Simulation summary

r2SCAN+rVV10 run on Al_6 cluster on graphene, lowest flat-lying form finished: shortest Al-Al distance in the cluster = 2.47 Å, shortest interatomic distance to C in the surface = 3.48 Å, total Hirshfeld spin moment of the cluster = 0.0 μB, cluster–substrate binding energy excluding the relaxation of the detached cluster (positive = bound) = 0.82 eV
PBE0-D3(BJ)//ωB97X-D3(BJ) run on gas-phase EI fragmentation Ir(C2H4) + e⁻ → [C2H4]⁺ + Ir + 2e⁻ (remark: not checked against measurements; includes a large, rough spin-orbit shift) finished: 0 K thermochemical threshold energy = 12.25 eV
scalar-relativistic LDA run on aluminum–xenon neutral-atom pair in isolation, lowest electronic state found, spin-unrestricted (remark: unlike r2SCAN's) finished: N↑ − N↓ at 0.45 Å separation = 3
HSE06 on r2SCAN geometries run on amorphous InGaZnO4 cooled from the melt at 270 K/ps, Zn atom (bonded to 4 O at 1.93 to 2.16 Å), defect-free, quenched sample 1 (remark: such values missed their lab check; a learned potential made the glass; the sign means little, as η is near 1) finished: zinc-67 quadrupolar coupling C_Q = -32.4 MHz